In experiments on GeSe (Pnma), the formation enthalpy is -50.3 kJ/mol (298.15 K). We ran rev-vdW-DF2 on α-germanium selenide and found that its energy of formation is -0.25 eV per atom.

In experiments on ZnSiO3 (phase not stated), the formation enthalpy is -1260 kJ/mol (298 K). We ran DFT-PBE on ZnSiO3 [Cm] (remark: doubtful: it includes the strain energy of another functional's geometry) and found that its energy of formation is -1.89 eV per atom.

We ran PET-OMAD-S+D3(BJ) (machine-learned potential) on a sheet of TlGaGe2Te2 [R3m] (1 layer) and found that its energy of formation is 0.04 eV per atom.

When Zr6FeTeS [#174] is calculated with MACE-MPA-0 (machine-learned potential), the energy of formation is -0.64 eV per atom.